With transition-state theory on r2SCAN+rVV10, we obtain for the reaction H2(g) + C2H5* → H* + C2H6(g) (exchange with a surface group; the molecule's H atom bonds to the surface group's C atom, and the rest of the molecule stays on the surface) at a surface Ga atom on otherwise clean GaN(11-20) (a neighbouring N bears H, 1.14 nm² cell) (remark: not checked against measurements) a log rate (base 10, s⁻¹ per free site) with the gas at 1 Torr as the initial state, at 700 °C of -1.4, a log rate (base 10, s⁻¹ per free site) with the gas at 1 Torr as the initial state, at 900 °C of -0.6 and a log rate (base 10, s⁻¹ per free site) with the gas at 1 Torr as the initial state, at 1100 °C of 0.0.
With PBEsol ΔSCF on r2SCAN+rVV10 geometries, we obtain for a C atom (bonded to 3 H and N; one of 8 alike) of intact adsorbed Hf(NMe2)4 on Ru(0001)-(1×1)-H with H in all fcc hollows (surface coverage 0.99 nm⁻²) (remark: not checked against measurements; partly dissociated, with a bond stretched by over 18%; a bond of the surface opens) a core-level C 1s binding-energy shift (relative to C bonded to 3 H and N in gaseous Hf(NMe2)4, a mean over 8 such atoms, after adding the adsorbate-free surface's work function) of -0.60 eV.
With HSE06, we obtain for a pair made of Ge at the Zr position and Sc at the Zr position in m-zirconium(IV) oxide (charge 0, spin 1/2, about C1 symmetry, nucleus: Zr with 7 O at 2.04 to 2.33 Å, 2.17 Å from the atom with the most spin) (remark: a lower, rearranged state exists) a ⁹¹Zr quadrupole coupling constant CQ of -37.0 MHz, an EFG asymmetry parameter η of 0.48, a net unpaired spin inside the atomic Voronoi polyhedron of -0.019 electrons, a net s-electron spin within the atom's projector augmented-wave sphere of -0.003 electrons, a p contribution to the site's PAW-sphere spin magnetisation of -0.001 electrons and a d contribution to the site's PAW-sphere spin magnetisation of -0.014 electrons.
With r2SCAN, we obtain for an O atom (bonded to 1 In, 2 Ga and 1 Zn; 3.87 Å from the defect) at an O vacancy (charge +2; the missing O was bonded to 3 Ga; nearest metals Ga at 2.3 Å, Ga at 2.3 Å, Ga at 2.9 Å, Zn at 3.0 Å and Ga at 3.0 Å) in a-In–Ga–Zn–O with cation ratio In:Ga:Zn = 1:4:1 (remark: not checked against measurements; a learned potential made the glass; includes a lasting rearrangement of the glass; without the cell's charged background, about 0.2 eV higher per unit of positive charge; with the core hole its sign may differ) an O 1s BE shift (initial state only) vs. mean O BE of the defect-free film of 0.10 eV and an initial-state contribution to the O 1s binding energy shift, referenced to the same atom with no defect present of -0.22 eV.
Calculations on the reactant complex (RC) of the protolysis Ta(OH)2Cl3(g) + H2O(g) → Ta(OH)3Cl2(g) + HCl(g) (spin singlet) with r2SCAN-D4//ωB97X-D3(BJ) (remark: not checked against measurements) yield an enthalpy at 298 K with respect to the infinitely separated reactants of -73.7 kJ mol⁻¹.
Calculations on the band of the Hf-O stretch of OH bonded to two Hf (mixed with the antisymmetric Hf-O stretch of O bonded to three Hf and Mo; one mode per cell) at the reacting site after the step O-H* + MoF6 → O-MoF5* + HF on hydroxyl-terminated monoclinic HfO2(-111) with 2.3 terminal and 2.3 bridged OH per nm² (1.3 nm² supercell) with rev-vdW-DF2 (remark: other bonds also changed, which the equation doesn't show; the product may have lower forms) yield a mean length of the bonds involved in the stretch of 2.053 Å.
Calculations on Eu-doped tetragonal (P42/nmc) HfO2 with Eu on 6.25% of cation sites and compensating vacancies on 1.56% of O sites (zero pressure, one Hf30Eu2O63 SQS) with HSE06 on r2SCAN+rVV10 geometries (remark: not checked against measurements; the tetragonal cell is distorted, and is tetragonal only on average; 4f levels left out) yield an E_HOMO − E_HOMO(polar Pca2_1 phase), anion-aligned of -0.01 eV and an anion-aligned conduction band edge, with the polar Pca21 phase's conduction band edge as zero of 1.11 eV.
Calculations on an O atom (bonded to 3 In and 1 Zn; 3.56 Å from the defect) at interstitial H (charge -1; as H on metal; nearest metals In at 2.0 Å, In at 2.0 Å, Zn at 2.6 Å, Zn at 3.0 Å and Ga at 3.2 Å) in amorphous In-Ga-Zn oxide (In:Ga:Zn = 5:1:3) with LAK on r2SCAN geometries (remark: such values missed their lab check; a learned potential made the glass; usually not the lowest form at this charge) yield a ¹⁷O NMR quadrupolar coupling parameter C_Q of 2.10 MHz.